Bi2Sb2S3Te3 [P2/m], sheet, 1 layer; HSE06+D3; valence band maximum below the vacuum level 5.32 eV
(110) La3AgO6 surface [P2/m], 12.7-Å-thick slab; r2SCAN+D3(BJ)-ATM; valence band maximum below the vacuum level 5.58 eV
Rb2CaZn2S4 [C2/m], (010) surface, 7.9 Å film; N12-SX; valence band maximum below the vacuum level 4.77 eV
LuSeO3Cl [Pnma], (010) surface, 10.2 Å film; r2SCAN+D4; valence band maximum below the vacuum level 7.54 eV
(110) BeGeSb2 surface [I-42d], 8.2-Å-thick slab; GGA-PBEsol; valence band maximum below the vacuum level 4.58 eV
(11-20) Sr2AsCl surface [R-3m], 6.7-Å-thick slab; r²SCAN; valence band maximum below the vacuum level 3.38 eV
(010) SrBiO2Cl surface [P2_1/m], 8.4-Å-thick slab; r2SCAN+D4; valence band maximum below the vacuum level 5.71 eV
(110) Fr3IrF6 surface [Fm-3m], 13.6-Å-thick slab; BEEF-vdW (remark: doubtful: the cells may differ in a second way, such as a distortion that only some of them made, so their differences needn't come from the stated change); valence band maximum below the vacuum level 3.50 eV